r2SCAN+rVV10//rev-vdW-DF2 run on reaction Ru(MeCp)2* → Ru(MeCp)* + (MeCp)* on Ru(0001) precovered with 7.5 CO per nm², cell cross-section 1.59 nm^2 (remark: the same calculation in rev-vdW-DF2 missed its lab check on clean surfaces' barriers; the clean surface was searched harder than the layer; the clean surface's value is doubtful) finished: change in transition-state energy from the clean surface, with both energies relative to the gas = -0.22 eV
transition-state theory with Eckart tunneling on CCSD(T)//ωB97X-D3(BJ) run on vapor-phase HF addition to OsO4 producing OsO3(OH)F (remark: not checked against measurements; may be far slower at low pressure; its basis overbinds saddles with such heavy atoms, so the barrier is probably too low) finished: log10 rate constant (cm3 molecule-1 s-1, 100 °C, high-P limit) = -25.7, log10 rate constant (cm3 molecule-1 s-1, 200 °C, high-P limit) = -23.0, log10 rate constant (cm3 molecule-1 s-1, 300 °C, high-P limit) = -21.1, log10 rate constant (cm3 molecule-1 s-1, 400 °C, high-P limit) = -19.8
DD-PBE0 on HSE06 geometries run on ordered Hf0.5Zr0.5O2 (Pc), gallium–scandium defect pair (Ga_Hf–Sc_Hf), polar orthorhombic polymorph, (001) planes occupied alternately by hafnium and zirconium, defect with net charge -1, electron spin 1/2 and symmetry close to C1 (remark: this charge is never the stable one) finished: total gallium spin population = -0.01 electrons, total hafnium spin population = 0.00 electrons, total oxygen spin population = 1.03 electrons, total scandium spin population = -0.01 electrons, total zirconium spin population = -0.01 electrons
r2SCAN run on ideal fcc Cu crystal, mode I loading normal to (11-1) at 0 K, fixed cross-section, no shear, slip suppressed by the minimum cell size, tension positive finished: σn at ε = 18% = 24.2 GPa, σn at ε = 21% = 24.8 GPa, σn at ε = 21.75% = 24.8 GPa, σn at ε = 22.5% = 24.8 GPa, σn at ε = 24% = 24.6 GPa, σn at ε = 27% = 23.8 GPa
HSE06 run on c-boron nitride, platinum-on-boron substitution (Pt_B) finished: spectral width of the emission at room temperature (h⁺ capture, initial q = -1) = 0.59 eV
HSE06 ΔSCF on r2SCAN geometries run on amorphous In-Ga-Zn oxide (In:Ga:Zn = 2:1:2), In atom (with a share of the trapped electrons; neighbours O at 2.14, 2.15 and 2.35 Å; nearest metal Zn at 2.71 Å; 3.26 Å from the defect) at interstitial H (charge -1; as a hydroxyl; nearest metals Ga at 2.3 Å, Zn at 2.4 Å, In at 2.9 Å, Zn at 3.1 Å and In at 3.3 Å) (remark: not checked against measurements; a learned potential made the glass; the structure isn't a minimum in HSE06; metals trap two of the electrons, and in HSE06 such forms are almost never as stable as charge +1; includes a lasting rearrangement of the glass; without the cell's charged background, about 0.2 eV higher per unit of positive charge) finished: EB(In 3d) − ⟨EB(In 3d, defect-free film)⟩ = -0.38 eV
r2SCAN with HSE06 band edges run on ScAl7N8 (Cm), Ag on Al's site, an ordered alloy, on the 2a site with 4 N neighbours at a mean 1.91 Å (remark: less sure for a partly filled d or f shell; may be too deep; the host's gap may be too narrow) finished: (+/0) defect level above the top of the valence band = 1.06 eV, donor ionization energy (+/0) = 4.29 eV
r2SCAN ΔSCF on r2SCAN+rVV10 geometries run on bare β-Si3N4 (0001) surface, surface Si atom (bonded to H and 3 N; 0.3 Å below the adsorbate-free surface's top heavy atom) beside reacted SiH3(NiPr2) (split into C6H14NSi (on N and Si), H (on Si) and 2 × H (on N)), adsorbed at an areal density of 0.67/nm² (remark: its lab check passed, but had no case like this; the surface is metastable, as it has a lower form; other products may be lower) finished: EB(Si 2p3/2) (adsorbate-free surface E_vac = 0, calibrated to one experimental line) = 106.88 eV, ΔBE(Si 2p3/2) vs. the substrate peak = 0.07 eV, initial-state component of the Si 2p3/2 binding energy shift with respect to the substrate line = -0.01 eV, core-hole screening contribution to the Si 2p3/2 BE shift relative to the substrate signal = 0.08 eV
harmonic transition-state theory on rev-vdW-DF2 run on reaction MoBr4* + SiH3* → MoBr3* + SiH3Br* on Mo/Si-terminated tetragonal MoSi2(110) (remark: this method missed its lab check on barriers) finished: log10 of the forward rate constant in s⁻¹ at 200 °C, per site at unit coverages = 5.8, log10 of the forward rate constant in s⁻¹ at 300 °C, per site at unit coverages = 7.1, log10 of the forward rate constant in s⁻¹ at 400 °C, per site at unit coverages = 8.0, log10 of the reverse rate coefficient in s⁻¹ per surface site at 300 °C, for unit coverages of the reacting species = 10.9
LAK on r2SCAN geometries run on amorphous Ga2O3, O atom (neighbours Ga at 1.83 Å (which has 4 O), Ga at 1.86 Å (4 O), Ga at 1.96 Å (6 O); 3.93 Å from the defect) at an O vacancy with one H 2.4 Å away (charge -1; as H on metal; the missing O was bonded to 4 Ga; the metals nearest to the vacant site are Ga at 1.2 Å, Ga at 1.5 Å, Ga at 3.2 Å, Ga at 3.4 Å and Ga at 3.4 Å) (remark: such values missed their lab check; a learned potential made the glass; metals trap two of the electrons) finished: ¹⁷O quadrupolar coupling constant C_Q = 3.53 MHz, EFG tensor asymmetry = 0.62
PBEsol run on W (Im-3m), step along [-111] on the (211) surface, unreconstructed, one layer high, from the vicinal (734) surface with terraces 15.6 Å wide, for the W atom with 10 neighbours within 3.28 Å finished: atomic shift from the bulk-truncated position perpendicular to the vicinal plane (positive toward the vacuum) = -0.09 Å, average relative bond-length change Δd/d_bulk = -1.7 %, centre of gravity of the occupied d states referenced to the Fermi energy = -2.50 eV
DD-PBE0 on HSE06 geometries run on zincblende Si0.5Ge0.5 (F-43m), manganese-on-silicon substitution (Mn_Si), an ordered alloy, charge -2, spin 5/2, about Td symmetry, nucleus: Si with 4 Ge at 2.37 to 2.41 Å, 3.94 Å from the atom with the most spin, mean of 12 alike (remark: the isotropic part lacks core polarization) finished: Fermi-contact hyperfine coupling a for silicon-29 = -5.57 MHz, anisotropic ²⁹Si hyperfine constant b (A∥ = a + 2b) = -0.41 MHz
LAK on r2SCAN geometries run on amorphous In-Ga oxide (In:Ga = 2:1), In atom (bonded to 6 O; 3.98 Å from the defect) at an O vacancy holding one H (charge -1; as H on metal; the missing O was bonded to 4 In; nearest metals In at 2.1 Å, In at 2.2 Å, In at 2.3 Å, In at 2.4 Å and Ga at 2.7 Å) (remark: such values missed their lab check, which had only other elements; a learned potential made the glass; it may ionize in a larger cell; metals trap two of the electrons, and in HSE06 such forms are almost never as stable as charge +1) finished: ¹¹⁵In quadrupolar coupling constant C_Q = -184 MHz
DD-r2SCAN run on rhombohedral lanthanum aluminate (R-3c), calcium–calcium defect pair (Ca_La–Ca_La), most stable geometry for each charge state (remark: rough, as the host's stress is far from linear; the supercell may bias an open shell's anisotropy; not checked against measurements) finished: strain derivative of the defect formation energy, dE_f/dε, for biaxial tension in the (001) plane, q = -1, EF at the VBM = 93 meV/%, minimum ∂E_form/∂ε over orientations, uniaxial tension along [100] with lateral relaxation, charge state -1, Fermi level at Ev = -27 meV/%, strain coefficient of the formation energy (tension positive) for uniaxial loading along [100] with free lateral relaxation, most positive over orientations, charge -1, Fermi level at EV = 65 meV/%
B3LYP-D4/C-PCM with no outer waters run on water-solvated [Mg(C6H6O7)(H2O)3] complex, octahedral, singlet, ligand bound by 1 alcohol OH and 2 carboxyl O, protonated at carboxyl O and coordinated alcohol O; ligand, in any protonation state: citrate finished: shortest Mg–O(carboxyl) bond length = 2.010 Å, longest Mg–O(carboxyl) bond length = 2.069 Å, length of the Mg–OH bond to the ligand's alcohol group = 2.145 Å, minimum Mg–O(H2O) bond distance = 2.074 Å, maximum Mg–O(water) bond length = 2.081 Å
DD-r2SCAN run on sapphire (alumina), nitrogen–silicon defect pair (N_O–Si_Al), most stable geometry for each charge state (remark: not checked against measurements) finished: lowest principal value of the force dipole tensor at defect charge q = 0 (positive when it dilates the crystal) = -2.7 eV, middle principal value of the elastic dipole tensor Pij at q = 0 (positive = expands the crystal) = -1.7 eV, maximum eigenvalue of the elastic dipole tensor Pij for q = 0 (positive = expansive) = -0.3 eV
G0W0@ωB97X-D3(BJ)//ωB97X-D3(BJ) run on gaseous GeCl2(PH3), name: dichloro(phosphine)germanium finished: binding energy of occupied level 1 counted down from the HOMO, degenerate levels counted once = 9.3 eV, binding energy of occupied level 2 counted down from the HOMO, degenerate levels counted once = 10.7 eV, binding energy of occupied level 3 counted down from the HOMO, degenerate levels counted once = 11.2 eV, binding energy of occupied level 4 counted down from the HOMO, degenerate levels counted once = 11.9 eV, binding energy of occupied level 5 counted down from the HOMO, degenerate levels counted once = 12.6 eV, binding energy of occupied level 6 counted down from the HOMO, degenerate levels counted once = 12.8 eV
ωB97M-V//ωB97X-D3(BJ) run on gas-phase abstraction Ti(N(CH3)2)2Cl2 + CH3 → Ti(N(CH3)2)2Cl + CH3Cl (remark: this method missed its lab check on activation energies) finished: ΔH‡ (298 K, doublet path, vs. separated reactants) = 84.5 kJ mol⁻¹
HISS run on 4H-silicon carbide (P6_3mc), boron–hydrogen defect pair (B_C–H_i), quasi-cubic C site, spin moment 1 μB in charge state -1 and 0 μB in charge state -2 (remark: one charge is never the lowest (negative U); the pair isn't bound at some charges; one vibration describes it poorly; such barriers missed their lab check, and real ones can be far lower) finished: ΔEb for electron capture, q = -1 (classical, from potential energy curves along the configuration coordinate) = 0.12 eV
PBEsol on rescaled r2SCAN geometries run on OsSi (osmium monosilicide) (Pm-3m), free-standing [111] NW (diameter 0.56 nm), 10 atoms per unit cell, composition Os5Si5 (remark: not checked against measurements; partly reconstructed from the ideal cut) finished: per-atom excess energy E_exc vs. bulk (0 K) = 1.602 eV/atom, excess energy per unit nominal surface area at 0 K = 2.85 J/m²
HSE06 ΔSCF on r2SCAN+rVV10 geometries run on hydroxylated (-111) surface of monoclinic HfO2 with 2.3 terminal and 2.3 bridging OH groups per nm², surface Hf atom (bonded to 6 O, and to N of the adsorbate; 1.5 Å below the adsorbate-free surface's top heavy atom; one of 2 alike) beside the adsorbed product of the step O-H* + W(NtBu)2(NMe2)2 → O-W(NtBu)2(NMe2)* + HNMe2, adsorbed at an areal density of 0.76/nm² (remark: its lab check passed, but had no case like this; the product may have lower forms; less sure for a transition metal in a compound) finished: ΔBE(Hf 4f7/2) vs. the substrate peak = 0.02 eV
r2SCAN+rVV10 run on antipolar Pbca ZrO2 (201) slab in vacuum (12 cation layers), indices based on a 10.1 × 5.3 × 5.1 Å unit cell, bare surfaces (remark: this method missed its lab check) finished: (d_1,2 − d_bulk)/d_bulk for cation planes numbered from the surface (mean over both sides of the slab) = -5.0 %, (d_2,3 − d_bulk)/d_bulk for cation planes numbered from the surface (mean over both sides of the slab) = -0.5 %, (d_3,4 − d_bulk)/d_bulk for cation planes numbered from the surface (mean over both sides of the slab) = 0.8 %, (d_4,5 − d_bulk)/d_bulk for cation planes numbered from the surface (mean over both sides of the slab) = -0.6 %, (d_5,6 − d_bulk)/d_bulk for cation planes numbered from the surface (mean over both sides of the slab) = -0.2 %, (d_6,7 − d_bulk)/d_bulk for cation planes numbered from the surface (mean over both sides of the slab) = 0.1 %
HSE06 on r2SCAN geometries run on amorphous indium-zinc oxide (2:1 In:Zn), In atom (bonded to 6 O; 3.89 Å from the defect) at an O vacancy holding two H (charge 0; as two H on metals; the missing O was bonded to 2 In and 2 Zn; nearest metals Zn at 2.1 Å, In at 2.3 Å, In at 2.5 Å, In at 3.0 Å and Zn at 3.3 Å) (remark: such values missed their lab check, which had only other elements; a learned potential made the glass; includes a lasting rearrangement of the glass) finished: ¹¹⁵In quadrupolar coupling constant C_Q = -78 MHz
r2SCAN run on amorphous Ga-Zn oxide (Ga:Zn = 1:5), Ga atom (bonded to 4 O at 1.81 to 1.94 Å), defect-free, quenched sample 4 (remark: such values missed their lab check; a learned potential made the glass) finished: C_Q (e²qQ/h) of ⁷¹Ga = 20.9 MHz, EFG tensor asymmetry = 0.84
r2SCAN run on a-InGaZnO (In:Ga:Zn = 5:1:6), Zn atom (bonded to 5 O; to 4 O without the defect; 2.34 Å from the defect) at an O vacancy with one H 3.7 Å away (charge -1; as H on metal; the missing O was bonded to 2 In and 2 Zn; the metals nearest to the vacant site are Zn at 1.8 Å, In at 2.0 Å, Zn at 2.3 Å, In at 2.7 Å and In at 3.4 Å) (remark: such values missed their lab check; a learned potential made the glass; it may ionize in a larger cell; metals trap two of the electrons, and in HSE06 such forms are almost never as stable as charge +1) finished: zinc-67 quadrupolar coupling C_Q = 33.5 MHz, EFG tensor asymmetry = 0.29
ωB97X-D3(BJ) run on gas-phase protolysis NbH3Cp2 + CH3OH → NbH2(CH3O)Cp2 + H2 finished: reaction entropy change ΔS at 298 K and a pressure of 1 bar = -37.5 J/(mol K), ΣZPE(products) − ΣZPE(reactants) = -17.8 kJ mol⁻¹
HSE06-D3(BJ)//r2SCAN+rVV10 run on GeO2(110) (rutile, P4_2/mnm, clean surface), etch step *Ge + *OH + HBr(g) → *Ge-Br + H2O(g) (HBr turning OH into H2O; once the site has reacted with 1 HBr), supercell cross-section 1.07 nm² (remark: not checked against measurements; sensitive to the slab's thickness) finished: E_ads of the reactant (negative if bound) = -0.62 eV, energy of the separated products relative to the separated reactants = 1.28 eV, reaction energy E_rxn (separated reactants to separated products, best of the sites sampled) = 0.51 eV, ΔE (separated reactants → adsorbed products) = -0.79 eV
HSEsol run on zircon (ZrSiO4), lanthanum–hydrogen defect pair (La_Zr–H_i), most stable geometry for each charge state (remark: the supercell may bias an open shell's anisotropy; not checked against measurements) finished: strain derivative of the defect formation energy, dE_f/dε, for biaxial tension in the (001) plane, q = +2, EF at the VBM = -259 meV/%, minimum ∂E_form/∂ε over orientations, uniaxial tension along [100] with lateral relaxation, charge state +2, Fermi level at Ev = -141 meV/%, strain coefficient of the formation energy (tension positive) for uniaxial loading along [100] with free lateral relaxation, most positive over orientations, charge +2, Fermi level at EV = -105 meV/%
PBEsol on HSE06 geometries run on MgO (magnesium oxide), titanium–vacancy defect pair (Ti_Mg–V_O), charge 0, spin 1, about C4v symmetry, nucleus: Mg with 6 O at 2.09 to 2.11 Å, 3.07 Å from the atom with the most spin, mean of 4 alike finished: magnesium-25 quadrupole coupling constant eQV_zz/h = -0.29 MHz, Voronoi atomic spin population ρ = 0.005 electrons
r2SCAN run on amorphous In-Ga oxide (In:Ga = 1:5), O atom (bonded to 1 In and 2 Ga; 3.61 Å from the defect) at an O vacancy (charge +2; the missing O was bonded to 1 In and 2 Ga; nearest metals Ga at 2.5 Å, In at 2.7 Å, In at 3.4 Å, Ga at 3.6 Å and Ga at 3.7 Å) (remark: not checked against measurements; a learned potential made the glass; includes a lasting rearrangement of the glass; without the cell's charged background, about 0.2 eV higher per unit of positive charge; with the core hole its sign may differ) finished: initial-state chemical shift of the O 1s binding energy from its mean in the defect-free film = 0.35 eV, change in the atom's initial-state O 1s binding energy on introducing the defect = 0.14 eV
r2SCAN+rVV10 run on sphalerite-structure GaN:(Zn,Ge) with 4.17 at.% Zn and 4.17 at.% Ge relative to all cations, σ = 0, single SQS configuration, Ga44Zn2Ge2N48 finished: average Bader charge of Ga = 1.66 e, average Bader charge of Ge = 2.06 e, average Bader charge of Zn = 1.11 e, average Bader charge of N = -1.65 e
LAK ΔSCF on r2SCAN geometries run on amorphous InGaZnO4 (cooled at 3 K/ps), random atom, defect-free (remark: not checked against measurements; a learned potential made the glass) finished: Zn 2p core-level binding energy shift relative to the Zn average in the defect-free film (maximum over 16 sites) = 0.39 eV, 1σ scatter in ΔEB(Zn 2p) over 16 sites = 0.30 eV, mean Zn 2p core-level binding-energy shift over the 12 sites bonded to 4 O (relative to the Zn mean in the defect-free film) = 0.08 eV